When a shorted capacitor of wurtzite Al0.67Sc0.33N (0001) on Mo(110) and under Ti-ended TiN(111) (8 cation planes thick, ordered alloy with zigzag chains of the rarer cation, bcc Mo and rock-salt TiN strained to fit the film, abrupt single-domain model, polarized toward the top interface) is calculated with r2SCAN+rVV10 (remark: not checked against measurements; the top electrode is strained by up to 5.6%), the zero-field OOP polarization of the mid-film geometry (layered-hexagonal ref.) is 110.9 μC/cm², the electric displacement field (D) at the film midplane is 112.8 μC/cm² and the out-of-plane strain at the film centre with respect to bulk constrained to the same in-plane lattice is 0.6 %.

When a w-GaN(0001) capacitor with VO2-terminated SrVO3(001) electrodes under short-circuit boundary conditions (t = 8 cation planes, SrVO3 (Pm-3m perovskite) strained to film, abrupt, single-domain) is calculated with r2SCAN+rVV10 (remark: not checked against measurements; an electrode reconstructed; a band edge is near the Fermi level in r2SCAN+rVV10, so carriers may spill into the film), the zero-field OOP polarization of the mid-film geometry (layered-hexagonal ref.) is 129.7 μC/cm².

When an orthorhombic (Pca2_1) ZrO2(001) ferroelectric capacitor with W(110) electrodes at zero bias (8 cation planes thick, bcc W strained to fit the film, abrupt single-domain model, polarization counted from cubic fluorite, with 1/2 O removed for each outermost cation at its top interface, polarized away from the top interface) is calculated with r2SCAN+rVV10 (remark: not checked against measurements), the out-of-plane zero-field polarization of the structure at the film center, relative to cubic fluorite is 59.2 μC/cm², the electric displacement field (D) at the film midplane is 60.6 μC/cm², the out-of-plane strain at the film centre with respect to bulk constrained to the same in-plane lattice is -0.3 % and the mean bulk cation–anion polar displacement along the out-of-plane direction is 0.29 angstrom.

When a shorted capacitor of tetragonal (P4mm) PbZr0.5Ti0.5O3 (001) between TiC(001) electrodes (16 cation planes thick, ending in (Zr,Ti)O2 below and PbO above, ordered alloy, rock-salt TiC strained to fit the film, abrupt single-domain model, polarized away from the top interface) is calculated with r2SCAN+rVV10 (remark: not checked against measurements; the electrode is strained by up to 7.7%; carriers spilled into the film in r2SCAN+rVV10, so barriers and fields reflect a pinned band edge, not the interface), the zero-field polarization along the film normal for the mid-film geometry is 71.9 μC/cm² and the electric displacement field (D) at the film midplane is 69.1 μC/cm².